DFT results

formula & functional & remark & migration barrier of the pair of substitutional Ge and a vacancy on Ru sites (along [1-210]) [eV] & migration barrier of the pair of substitutional Ge and a vacancy on Ru sites (along [10-1-2]) [eV] \\
\hline
Ge diffusion along the [1-210] symmetric tilt boundary with a (10-11) boundary plane in hcp Ru & RPBE & the same calculation in r2SCAN missed its lab check & 1.84 & 2.47 \\